Computed values

Task: estimate the r2SCAN+rVV10 result for rhombohedral Np3Tl3NaS8 (R-3m, no. 166).
Answer: effective density of valence states at 300 K 3.9e+19 per cm³, distance to the next valence band of its spin 0.06 eV and distance to the valence top of the other spin 0.00 eV

Q: What does r2SCAN+U give for LaMnTeO6 (C2/c)?
A: The effective density of valence states at 300 K is 1e+20 per cm³, the distance to the next valence band of its spin is 0.00 eV and the distance to the valence top of the other spin is 1.69 eV.

Q: What does r2SCAN+rVV10 give for triclinic NpSrLi2Br8 (P-1, no. 2)?
A: The effective density of valence states at 300 K is 3.5e+20 per cm³, the distance to the next valence band of its spin is 0.04 eV and the distance to the valence top of the other spin is 0.28 eV.

Q: What does r2SCAN+U give for monoclinic V3P4O16 (P2_1/c, no. 14)?
A: The effective density of valence states at 300 K is 5e+20 per cm³, the distance to the next valence band of its spin is 0.00 eV and the distance to the valence top of the other spin is 1.18 eV.

Task: estimate the r2SCAN+U result for hexagonal RhFe2Ba3O9 (P6_3mc, no. 186).
Answer: effective density of valence states at 300 K 2.9e+20 per cm³, distance to the next valence band of its spin 0.00 eV and distance to the valence top of the other spin 0.37 eV

Q: What does r2SCAN+U give for monoclinic RhMnLi3O6 (C2, no. 5)?
A: The effective density of valence states at 300 K is 3.8e+20 per cm³, the distance to the next valence band of its spin is 0.82 eV and the distance to the valence top of the other spin is 0.36 eV.

Task: estimate the r2SCAN+rVV10 result for CsLiPuBr5 (C2/c).
Answer: effective density of valence states at 300 K 1.2e+21 per cm³, distance to the next valence band of its spin 0.00 eV and distance to the valence top of the other spin 1.78 eV

Q: What does r2SCAN+U give for trigonal GaInNiF6 (P312, no. 149)?
A: The effective density of valence states at 300 K is 5.4e+19 per cm³, the distance to the next valence band of its spin is 1.79 eV and the distance to the valence top of the other spin is 0.09 eV.

Q: What does r2SCAN+rVV10 give for triclinic C8H14Cl4CuN4S2 (P-1, no. 2)?
A: The effective density of valence states at 300 K is 5.9e+20 per cm³, the distance to the next valence band of its spin is 0.00 eV and the distance to the valence top of the other spin is 0.01 eV.

Task: estimate the r2SCAN+U result for orthorhombic MnBaCsO4 (Pnma, no. 62).
Answer: effective density of valence states at 300 K 4.9e+20 per cm³, distance to the next valence band of its spin 0.00 eV and distance to the valence top of the other spin 1.28 eV

Task: estimate the DFT-r2SCAN result for K7SrGd2B15O30 (R32).
Answer: effective density of valence states at 300 K 4.5e+20 per cm³, distance to the next valence band of its spin 0.00 eV and distance to the valence top of the other spin 0.18 eV

Task: estimate the r2SCAN+rVV10 result for monoclinic PuCl4 (P2/c, no. 13).
Answer: effective density of valence states at 300 K 1.8e+20 per cm³, distance to the next valence band of its spin 0.00 eV and distance to the valence top of the other spin 0.54 eV

Q: What does DFT-r2SCAN give for trigonal V2YbK2RbO8 (P-3m1, no. 164)?
A: The effective density of valence states at 300 K is 1.3e+21 per cm³, the distance to the next valence band of its spin is 0.00 eV and the distance to the valence top of the other spin is 0.39 eV.

Q: What does r2SCAN+rVV10 give for monoclinic Np2RbSbS8 (Cm, no. 8)?
A: The effective density of valence states at 300 K is 2.6e+19 per cm³, the distance to the next valence band of its spin is 0.52 eV and the distance to the valence top of the other spin is 0.91 eV.

Q: What does DFT-r2SCAN give for rhombohedral Pu3PN3 (R-3, no. 148)?
A: The effective density of valence states at 300 K is 9.5e+19 per cm³, the distance to the next valence band of its spin is 0.09 eV and the distance to the valence top of the other spin is 0.71 eV.

Q: What does r2SCAN+U give for tetragonal NdCeO2Cl2 (P4mm, no. 99)?
A: The effective density of valence states at 300 K is 9.1e+20 per cm³, the distance to the next valence band of its spin is 2.81 eV and the distance to the valence top of the other spin is 2.81 eV.

Q: What does DFT-r2SCAN give for triclinic NpLa3O7 (P-1, no. 2)?
A: The effective density of valence states at 300 K is 2.8e+20 per cm³, the distance to the next valence band of its spin is 0.12 eV and the distance to the valence top of the other spin is 1.78 eV.

Q: What does r2SCAN+rVV10 give for triclinic C12H20CuN12Na2O18 (P-1, no. 2)?
A: The effective density of valence states at 300 K is 7.6e+20 per cm³, the distance to the next valence band of its spin is 0.90 eV and the distance to the valence top of the other spin is 0.83 eV.

Task: estimate the DFT-r2SCAN result for hexagonal PuRb2Si3O9 (P6_3/m, no. 176).
Answer: effective density of valence states at 300 K 8.7e+20 per cm³, distance to the next valence band of its spin 0.00 eV and distance to the valence top of the other spin 1.49 eV

Q: What does r2SCAN+rVV10 give for triclinic C10H16Cu3N10Zn (P-1, no. 2)?
A: The effective density of valence states at 300 K is 5.7e+20 per cm³, the distance to the next valence band of its spin is 0.27 eV and the distance to the valence top of the other spin is 0.38 eV.

Q: What does r2SCAN+rVV10 give for triclinic FeY6Br10 (P-1, no. 2)?
A: The effective density of valence states at 300 K is 1.8e+20 per cm³, the distance to the next valence band of its spin is 1.11 eV and the distance to the valence top of the other spin is 0.25 eV.

Task: estimate the r2SCAN+U result for orthorhombic MoNa2RbF6 (Pnnm, no. 58).
Answer: effective density of valence states at 300 K 9.9e+20 per cm³ and distance to the next valence band of its spin 0.00 eV

Task: estimate the DFT-r2SCAN result for CaAg2GaF8 (P2/m).
Answer: effective density of valence states at 300 K 1.7e+21 per cm³, distance to the next valence band of its spin 0.22 eV and distance to the valence top of the other spin 0.30 eV

Q: What does r2SCAN+rVV10 give for monoclinic VCe2K2S6 (C2/m, no. 12)?
A: The effective density of valence states at 300 K is 1.4e+21 per cm³, the distance to the next valence band of its spin is 0.00 eV and the distance to the valence top of the other spin is 1.23 eV.

Task: estimate the r2SCAN+rVV10 result for monoclinic U2LaNa3Se6 (C2/m, no. 12).
Answer: effective density of valence states at 300 K 5.3e+20 per cm³, distance to the next valence band of its spin 0.00 eV and distance to the valence top of the other spin 2.23 eV

Task: estimate the DFT-r2SCAN result for cubic AlFeCrHf (F-43m, no. 216).
Answer: effective density of valence states at 300 K 2.3e+19 per cm³, distance to the next valence band of its spin 0.00 eV and distance to the valence top of the other spin 0.51 eV

Q: What does r2SCAN+U give for monoclinic Ce2BrCl5 (Pm, no. 6)?
A: The effective density of valence states at 300 K is 2e+21 per cm³, the distance to the next valence band of its spin is 0.00 eV and the distance to the valence top of the other spin is 1.14 eV.

Task: estimate the r2SCAN+U result for monoclinic VMgP4O12 (C2/c, no. 15).
Answer: effective density of valence states at 300 K 6.1e+20 per cm³ and distance to the next valence band of its spin 0.00 eV

Task: estimate the r2SCAN+rVV10 result for monoclinic PuNpK2Te4 (P2/m, no. 10).
Answer: effective density of valence states at 300 K 5.2e+19 per cm³, distance to the next valence band of its spin 0.07 eV and distance to the valence top of the other spin 0.76 eV

Task: estimate the r2SCAN+U result for RbCaCrO4 (P21/m).
Answer: effective density of valence states at 300 K 6.3e+20 per cm³, distance to the next valence band of its spin 0.07 eV and distance to the valence top of the other spin 2.34 eV

Q: What does r2SCAN+U+rVV10 give for tetragonal MnCs2I2Br4 (I4/mmm, no. 139)?
A: The effective density of valence states at 300 K is 1.2e+20 per cm³, the distance to the next valence band of its spin is 0.00 eV and the distance to the valence top of the other spin is 0.02 eV.

Task: estimate the DFT-r2SCAN result for orthorhombic Fe24LiK6S26Cl (Pmm2, no. 25).
Answer: effective density of valence states at 300 K 6.1e+20 per cm³, distance to the next valence band of its spin 0.51 eV and distance to the valence top of the other spin 0.03 eV